DFT results

amorphous Ga-Zn oxide (Ga:Zn = 1:5), Ga atom (bonded to 4 O; 3.10 Å from the defect) at interstitial H (charge -1; as H on metal; nearest metals Zn at 1.5 Å, Zn at 2.0 Å, Zn at 2.7 Å, Zn at 2.8 Å and Zn at 3.0 Å) by HSE06 on r2SCAN geometries (remark: such values missed their lab check; a learned potential made the glass; usually not the lowest form at this charge) → nuclear quadrupole coupling constant C_Q of ⁷¹Ga 6.9 MHz
gallium zinc oxide (amorphous, 2 Ga per 1 Zn), Ga atom (bonded to 4 O and 1 H; to 4 O without the defect; 1.62 Å from the defect) at an O vacancy holding one H (charge +1; as H on metal; the missing O was bonded to 2 Ga and 1 Zn; nearest metals Ga at 1.6 Å, Zn at 1.9 Å, Ga at 2.1 Å, Zn at 3.4 Å and Zn at 3.7 Å) by HSE06 on r2SCAN geometries (remark: such values missed their lab check; a learned potential made the glass) → nuclear quadrupole coupling constant C_Q of ⁷¹Ga -16.9 MHz
indium gallium oxide (amorphous, 2 In per 1 Ga), Ga atom (neighbours O at 1.86, 1.88, 2.00 and 2.01 Å; H at 1.90 Å; nearest metal In at 3.17 Å; 1.9 Å from the defect) at an O vacancy holding one H (charge +1; as H on metal; the missing O was bonded to 2 In and 1 Ga; nearest metals Ga at 2.0 Å, In at 2.1 Å, In at 2.2 Å, In at 3.4 Å and In at 3.6 Å) by HSE06 on r2SCAN geometries (remark: such values missed their lab check; a learned potential made the glass; includes a lasting rearrangement of the glass; the sign means little, as η is near 1) → nuclear quadrupole coupling constant C_Q of ⁷¹Ga 11.5 MHz, electric field gradient asymmetry parameter 0.94
indium gallium oxide (amorphous, 1 In per 5 Ga), Ga atom (bonded to 4 O at 1.81 to 1.87 Å) (the lower in coupling of 2 such), no defects, quench #6 by LAK on r2SCAN geometries (remark: such values missed their lab check; a learned potential made the glass) → nuclear quadrupole coupling constant C_Q of ⁷¹Ga -15.4 MHz